DFT results

BaGeAs in P-6m2, (11-20) surface, 13.7 Å film by LDA => E_vac − EF 3.50 eV
K2Fe2AlGaH12 in C2, monoclinic by HSE => calculated VBM–CBM gap 3.53 eV
zirconium triselenide in P21/m, monoclinic, two-dimensional (2D) nanosheet, 1L by r²SCAN+D3(BJ) => ionization energy 5.62 eV
Zr2NbCo4Ge4 in Imm2 by r²SCAN => D(E) averaged from about 0.4 eV below to about 0.4 eV above EF 0.640 states/eV per atom, mixing energy relative to Nb3Co4Ge4 and Zr3Co4Ge4 in the Immm structure -11.22 meV/atom